DFT results

| crystal | case | functional | remark | energy of the segregated solute minus that of the solute on a substitutional site in bulk Cu [eV] |
|---|---|---|---|---|
| zinc at the coincidence-lattice interface of copper (111) with the nitrogen-terminated (0001) face of WC-type TaN | Cu replaced by a solute atom 0.8 Å from the interface, coverage one solute per 0.66 nm², 4 and 3 surface cells matched, relative rotation 30°, TaN strained -0.6% and -0.6% | r2SCAN meta-GGA | not checked against measurements; an idealized interface, with no sites tried inside the TaN | -0.05 |
| Si at the Σ5 symmetric tilt grain boundary on the (210) plane with [001] tilt axis in fcc Cu | replacing copper 1.7 Å from the grain-boundary plane, one solute atom for every 0.86 nm² | r2SCAN meta-GGA | this method missed its lab check | 0.01 |